First-principles data

Crystal	System	Method	Remark	Result
gaseous Ir(NH3)⁻	in loosely held pieces, anion of: ammineiridium	ωB97M-V//ωB97X-D3(BJ)	-	ground-state multiplicity 3
gaseous RhOCl⁻	anion of: chlorooxorhodium	ωB97M-V//ωB97X-D3(BJ)	-	ground-state multiplicity 4
gaseous InMe(NEt2)⁺	cation of: (diethylamido)(methyl)indium	ωB97M-V//ωB97X-D3(BJ)	-	ground-state multiplicity 1
gaseous MoOCl	name: chlorooxomolybdenum	ωB97M-V//ωB97X-D3(BJ)	-	ground-state multiplicity 4
gaseous MoO2Cl	-	ωB97M-V//PBE0-D3(BJ)	-	spin multiplicity of the ground state 2
gaseous InCl(NMe2)⁺	in loosely held pieces, cation of: chloro(dimethylamido)indium	ωB97M-V//ωB97X-D3(BJ)	-	ground-state multiplicity 1
gaseous Mo(iPrCp)2H⁺	rearranged, cation of: hydridobis(isopropylcyclopentadienyl)molybdenum	ωB97M-V//ωB97X-D3(BJ)	a ground state's spin is unsure	ground-state multiplicity 1
gaseous WBr⁻	anion of: tungsten monobromide	ωB97M-V//ωB97X-D3(BJ)	a ground state's spin is unsure	ground-state multiplicity 5
gaseous Zr(MeCp)⁺	cation of: (methylcyclopentadienyl)zirconium	ωB97M-V//ωB97X-D3(BJ)	-	ground-state multiplicity 3
gaseous MoBr2(CO)2⁺	cation of: dibromodicarbonylmolybdenum	ωB97M-V//ωB97X-D3(BJ)	-	ground-state multiplicity 2
gaseous Mn(iPr-amd)⁺	cation of: (N,N'-diisopropylacetamidinato)manganese	ωB97M-V//ωB97X-D3(BJ)	-	ground-state multiplicity 6
gaseous [V(NH2)4]2	-	ωB97M-V//PBE0-D3(BJ)	spin-contaminated; a ground state's spin is unsure	spin multiplicity of the ground state 1